At the vdW-DF-C09 level, FePt₂Ni (#123) shows a total magnetic moment per atom of 1.18 μB per atom. According to GGA-PBEsol, ErVO4 (I-4m2) has a total magnetic moment per atom of 0.50 μB per atom.